MACE-MPA-0 (machine-learned potential) gives RuWTaTi (#99) a formation energy of -0.4 eV/atom.
MS-B86bl gives HgZnS2 (R3m) (remark: doubtful: the cell isn't fully relaxed) a formation energy of -0.4 eV/atom.
hybrid DFT (HSE06) gives AlInGaZr (#47) a formation energy of -0.4 eV/atom.
PET-MAD-S 1.6 (machine-learned potential) gives Sc3GaAlN5 (I4mm) a formation energy of -1.6 eV/atom.
hybrid DFT (HSE06) gives Ag2LaMg (#166) (remark: doubtful: it includes the strain energy of another functional's geometry) a formation energy of -0.3 eV/atom.
DFT (PBEsol) gives SnZnAu2Mg (#156) a formation energy of -0.3 eV/atom.
vdW-DF2 predicts that SnAcMgBr (#166) has a formation energy of -1.1 eV/atom.
DFT (r2SCAN) gives PtCoB2 (#38) a formation energy of 0.0 eV/atom.
hybrid DFT (HSE06) gives AlCuRhTi (#216) (remark: doubtful: it includes the strain energy of another functional's geometry) a formation energy of -0.7 eV/atom.
r²SCAN-L predicts that MgRbSbBr6 (#149) has a formation energy of -1.4 eV/atom.
DFT (PBEsol) predicts that ordered Cs0.5K0.5CdAs (#99) has a formation energy of -0.4 eV/atom.
r²SCAN+D3(BJ)-ATM predicts that ThNa2Br6 (#162) has a formation energy of -2.1 eV/atom.
DFT (PBEsol) predicts that ordered FrCs3Te1.5Se0.5 (#42) has a formation energy of -1.0 eV/atom.
hybrid DFT (HSE06) predicts that Al3RuMo2 (#194) (remark: doubtful: it includes the strain energy of another functional's geometry) has a formation energy of -0.4 eV/atom.
DFT (r2SCAN) gives ZnMgSi (#189) a formation energy of 0.0 eV/atom.
DFT (r2SCAN) predicts that TiZrIn (P63/mmc) has a formation energy of -0.3 eV/atom.